Calculations on a neutral oxygen-site vacancy (site 4 of 4) in ordered Ge0.75Si0.25O2 in #5 (24-atom supercell, referenced to the pure elements) with SCAN (remark: doubtful: it includes the strain energy of another functional's geometry) yield a defect formation energy of 3.31 eV.